DFT results

Si0.5Ge0.5(100)-(2×1), with one H on each dimer atom, reaction Si-H* + GaMe3 → Si-GaMe2* + CH4 (ligand exchange on a hydrogen-ended surface), 1.22 nm² cell
functional: transition-state theory on ωB97M-V//r²SCAN+rVV10
remark: not checked against measurements; one random arrangement of the alloy
log k (base 10, s⁻¹) referenced to the adsorbed state, T = 300 °C: 0.1
log k (base 10, s⁻¹) referenced to the adsorbed state, T = 400 °C: 1.9

H-covered Si(001)-2×1, strained by −3.0% in its plane, reaction SiCl2(g) + H* → SiHCl2* (insertion in a surface bond) at a surface Si atom, 2.22 nm² cell
functional: transition-state theory on rev-vdW-DF2//r²SCAN+rVV10
remark: not checked against measurements
log k (base 10, s⁻¹) referenced to the adsorbed state, T = 800 °C: 9.8
log k (base 10, s⁻¹) referenced to the adsorbed state, T = 1000 °C: 10.2